Computed values

| crystal | space group | system | functional | remark | result |
|---|---|---|---|---|---|
| Y2GaSnGe | P21/m | neutral Y vacancy, 30-atom cell | PBEsol | - | density of states within about 0.4 eV of the Fermi level 0.587 states/eV per atom |
| orthorhombic Cu2Ca3O5 | Immm | neutral copper vacancy, supercell of 50 atoms | PBEsol | - | density of states within about 0.4 eV of the Fermi level 0.175 states/eV per atom |
| tetragonal Mo5Ta3 | P4/mmm | neutral tantalum vacancy (site 2 of 2), supercell of 32 atoms | PBEsol | - | density of states within about 0.4 eV of the Fermi level 0.713 states/eV per atom |
| trigonal Zr6N6Te2S | P-31m | - | r2SCAN+SOC | - | density of states within about 0.4 eV of the Fermi level 0.051 states/eV per atom |
| Ba5Rh2Au | Fmmm | neutral Rh vacancy (site 2 of 2), 32-atom cell | HSE12 | - | density of states within about 0.4 eV of the Fermi level 0.523 states/eV per atom |
| trigonal Al3CuPd2La3 | P31m | substitutional gadolinium impurity at the lanthanum site, sublattice concentration 1/9 | PBEsol | - | density of states within about 0.4 eV of the Fermi level 0.562 states/eV per atom; spin polarisation near the Fermi level -1.96 %; net spin moment of the cell 7.062 μB; largest spin moment on one atom 7.001 μB |
| tetragonal Y3Mg4Sr | P4/mmm | substitutional lithium impurity at the magnesium site, sublattice concentration 1/16 | PBEsol | - | density of states within about 0.4 eV of the Fermi level 1.027 states/eV per atom |
| Sc3Zr3MnSb2 | P-62m | Re substituting for Mn, 16.7% Re | r2SCAN+rVV10 | - | density of states within about 0.4 eV of the Fermi level 0.847 states/eV per atom; spin polarisation near the Fermi level 26.78 %; net spin moment of the cell 12.7 μB; largest spin moment on one atom 3.218 μB |
| D019 Mn3Ge | - | substitutional silver impurity at the germanium site, sublattice concentration 1/6 | PBEsol | - | density of states within about 0.4 eV of the Fermi level 1.281 states/eV per atom; spin polarisation near the Fermi level 43.58 %; net spin moment of the cell 22.04 μB; largest spin moment on one atom 1.436 μB |
| trigonal SnHfS2Te2 | P3m1 | - | HSE06+D3(BJ) | - | density of states within about 0.4 eV of the Fermi level 0.186 states/eV per atom |
| TiRhCo4 | F-43m | Mg substituting for Ti, 1 in 4 | r2SCAN | doubtful | density of states within about 0.4 eV of the Fermi level 0.888 states/eV per atom; spin polarisation near the Fermi level -59.11 %; net spin moment of the cell 28.21 μB; largest spin moment on one atom 1.912 μB |
| cubic TaMgSrBaO6 | F-43m | substitutional potassium impurity at the strontium site, sublattice concentration 1/4 | SCAN+rVV10 | - | density of states within about 0.4 eV of the Fermi level 0.741 states/eV per atom |
| monoclinic Ti3ZrGe3Si5 | P2 | substitutional aluminum impurity at the germanium site (next to 2 Ge, 7 Si, 3 Ti and 2 Zr), sublattice concentration 1/9 | r2SCAN | - | density of states within about 0.4 eV of the Fermi level 0.373 states/eV per atom |
| tetragonal Nb3Si2 | P4/mbm | substitutional gold impurity at the silicon site, sublattice concentration 1/12 | vdW-DF3-opt1 | - | density of states within about 0.4 eV of the Fermi level 0.532 states/eV per atom |
| orthorhombic Ga3AuV12 | Pmmm | neutral gallium vacancy (site 2 of 2), supercell of 32 atoms | PBEsol | - | density of states within about 0.4 eV of the Fermi level 1.328 states/eV per atom |
| cubic IrFe26 | Fm-3m | - | PBEsol | doubtful | density of states within about 0.4 eV of the Fermi level 1.458 states/eV per atom; spin polarisation near the Fermi level -1.45 %; largest spin moment on one atom 1.433 μB |
| cubic ZnAg4La | F-43m | - | r2SCAN+rVV10 | - | density of states within about 0.4 eV of the Fermi level 0.443 states/eV per atom |
| monoclinic PbAl15Cu8Ca2 | C2 | - | HSE06 | - | density of states within about 0.4 eV of the Fermi level 0.206 states/eV per atom |
| hexagonal Zr2S | P63/mmc | neutral krypton interstitial defect, supercell of 24 atoms | r2SCAN | - | density of states within about 0.4 eV of the Fermi level 0.542 states/eV per atom |
| NbMo2Se2Te4 | P3m1 | I substituting for Te (site 3 of 4), 1 in 16 | LDA | doubtful: the cells may differ in a second way, such as a distortion that only some of them made, so their differences needn't come from the stated change | density of states within about 0.4 eV of the Fermi level 0.415 states/eV per atom |
| rhombohedral Zr2B | R-3m | substitutional carbon impurity at the boron site, sublattice concentration 1/8 | optB88-vdW | - | density of states within about 0.4 eV of the Fermi level 0.715 states/eV per atom |
| VCrIr6 | P-6m2 | neutral Ir vacancy (site 1 of 2), 24-atom cell | r2SCAN | - | density of states within about 0.4 eV of the Fermi level 0.663 states/eV per atom |
| tetragonal Pt3Mo | P4/mmm | neutral platinum vacancy (next to 12 Pt), supercell of 36 atoms | HSE06 | - | density of states within about 0.4 eV of the Fermi level 0.663 states/eV per atom |
| Pd2Si | Fm-3m | Ga substituting for Si, 1 in 8 | AM05 | - | density of states within about 0.4 eV of the Fermi level 0.447 states/eV per atom |